Simulation summary

Hg3Zn2Se5 [Cm] was studied in HSE06 hybrid DFT, where its calculated width of the largest electronic gap close to E_F equals 0.370 eV and its calculated occupied-unoccupied gap equals 0.370 eV.
Indium on the aluminum site in tetragonal MgAl2Se4 [#111] (1/8 substitution) was studied in r2SCAN+SOC (remark: doubtful: it includes the strain energy of another functional's geometry), where its substitutional energy equals 0.77 eV.
Within HSE06 hybrid DFT, rhenium on the zinc site in LiNbO3-type ZnSnO3 (1/8 substitution) (remark: doubtful: differences from other cells or methods may come from unequal k-meshes, smearings or other settings) is found to have a highest spin magnetic moment among all atomic sites of 1.756 Bohr magnetons.
Within optB88-vdW, a neutral scandium-site vacancy in hexagonal ScSe [#194] (Sc-rich environment, 32 atoms per supercell) (remark: doubtful: it includes the strain energy of another functional's geometry) is found to have a formation enthalpy of 0.87 eV.
Within HSE06 hybrid DFT, tetragonal Au5Ag4(100) [#139] (thickness t = 8.6 Å) is found to have a density of states within about 0.2 eV of the Fermi energy of 0.253 states/eV per atom.
Indium on the gallium site in tetragonal Ti3MoGa2 [#123] (1/8 substitution) was studied in r2SCAN meta-GGA, where its substitutional energy equals 0.71 eV.
hexagonal La2PtAs2(10-10) [#194] (thickness t = 15.0 Å) was studied in DFT (PBEsol), where its workfunction equals 3.13 eV.
A neutral gallium-on-antimony antisite defect (site 4 of 4) in orthorhombic Ga5AlAs2Sb4 [#25] (pure-element reservoirs, 24-atom supercell) was studied in r2SCAN meta-GGA (remark: doubtful), where its formation enthalpy equals 1.49 eV.
Within TM, orthorhombic WGe2(100) [#62] (thickness t = 12.7 Å) is found to have a density of states within about 0.2 eV of the Fermi energy of 0.508 states/eV per atom.
The (11-20) surface of Ti3AgS6 [R-3] (5.8 Å film) was studied in BEEF-vdW, where its density of states within about 0.2 eV of the Fermi energy equals 0.905 states/eV per atom.
Silicon on the germanium site in tetragonal Cs2GeClBr5 [#107] (1/4 substitution) was studied in optB88-vdW (remark: doubtful: it includes the strain energy of another functional's geometry), where its substitutional energy equals -0.92 eV.
Within r2SCAN meta-GGA, Sb substituting for Si in Co2FeSi [Fm-3m] (1 in 8) is found to have a substitutional energy of 2.37 eV.
A neutral Xe interstitial in NaHgSe [C2/m] (24-atom cell, from the pure elements) was studied in DFT (PBEsol) (remark: doubtful: the cell, or its vacuum, may be too small for this result), where its formation enthalpy equals 0.89 eV.
monoclinic Sr5CaO6(010) [#12] (thickness t = 16.1 Å) was studied in rigid-ion Morse (force field), where its γ_surf equals 1.08 J m-2.
orthorhombic Rb2PdPtO4 [#38] was studied in DFT (PBEsol), where its formation energy equals -0.93 eV atom⁻¹.
Within BEEF-vdW, the (110) surface of Ag8In3 [C2/m] (3.7 Å film) is found to have a density of states within about 0.2 eV of the Fermi energy of 0.419 states/eV per atom.
Bi substituting for Si (site 2 of 4) in SnSi4 [C2/c] (1 in 24) was studied in r2SCAN meta-GGA, where its lattice constant a equals 5.702 Å, its unit-cell edge length b equals 28.57 Å, its lattice constant c equals 4.015 Å, its mean dopant–neighbour distance over the 4 closest atoms equals 2.766 Å and its ΔV/V (per-atom volumes) equals 2.223 %.
Within HSE06 hybrid DFT, a (110) film of Cs2NaScH6 (about 9 Å thick) is found to have an ionization potential of 5.67 eV.
Silicon on the arsenic site in tetragonal Ag2ZnAsS4 [#82] (1/4 substitution) was studied in HSE06 hybrid DFT (remark: doubtful: it includes the strain energy of another functional's geometry), where its substitutional energy equals -3.30 eV.
orthorhombic Zn3SSeTe [#44] was studied in DFT (PBEsol), where its lattice constant a equals 4.032 Å, its unit-cell edge length b equals 4.033 Å and its lattice constant c equals 16.96 Å.
Hydrogen on the nitrogen site (site 2 of 2) in rhombohedral Al8C3N4 [#166] (1/12 substitution) was studied in r2SCAN meta-GGA (remark: doubtful), where its substitutional energy equals 5.18 eV.
Within r2SCAN meta-GGA, nitrogen on the oxygen site (site 1 of 2) in tetragonal Rb4RhO5 [#79] (1/15 substitution) is found to have a lattice constant a of 8.421 Å, a lattice constant c of 5.605 Å, an average distance from the dopant site to its nearest neighbor of 1.663 Å and a ΔV/V (per-atom volumes) of 0.479 %.
CaLaNi4Ge2 [P-6m2] was studied in r2SCAN meta-GGA, where its lattice constant a equals 4.085 Å and its lattice constant c equals 9.814 Å.
A neutral Sb-on-As antisite (site 2 of 2) in In6P2As3Sb [P-4m2] (24-atom cell, from the pure elements) was studied in HSE06 hybrid DFT (remark: doubtful: it includes the strain energy of another functional's geometry), where its formation enthalpy equals 0.50 eV.
rhombohedral VFe4AlSi2(11-20) [#166] (thickness t = 3.9 Å) was studied in WC (remark: doubtful: it includes the strain energy of another functional's geometry), where its γ_surf equals 2.68 J m-2.
Within r2SCAN meta-GGA, Ga substituting for Zn in AgZn2MnS4 [I-42m] (1 in 8) is found to have a substitutional energy of -0.60 eV.
Within HSE06 hybrid DFT, the (110) surface of RuNi3Al4 [P4/mmm] (10.4 Å film) (remark: doubtful: it includes the strain energy of another functional's geometry) is found to have a γ_surf of 1.92 J m-2.
tetragonal Pb5MgSe3S3 [#123] was studied in DFT (PBEsol) (remark: doubtful: the gap is so narrow that the bands may be inverted), where its hole effective mass (harmonic mean over directions) equals 0.118 m_0.
Within r2SCAN meta-GGA, titanium on the nickel site in Cu3Au-type MnNi3 (1/24 substitution) (remark: doubtful) is found to have a density of states within about 0.4 eV of the Fermi energy of 0.595 states/eV per atom, a spin polarization near E_F of -25.65 %, a total magnetic moment per cell of 42.37 Bohr magnetons and a highest spin magnetic moment among all atomic sites of 3.627 Bohr magnetons.
Antimony on the sulfur site (site 2 of 3) in monoclinic Zn6S3Se2Te [#8] (1/9 substitution) was studied in r2SCAN+D3(BJ), where its calculated width of the largest electronic gap close to E_F equals 1.254 eV and its calculated occupied-unoccupied gap equals 0.000 eV.
Zr4NbZn5 [P4/mmm] was studied in r2SCAN meta-GGA, where its volume equals 17.9 Å³/atom.
Within PET-OMat-S (machine-learned potential), a neutral Rh interstitial in Y5Rh2Pd [Fmmm] (32-atom cell, from the pure elements) is found to have a formation enthalpy of -0.39 eV.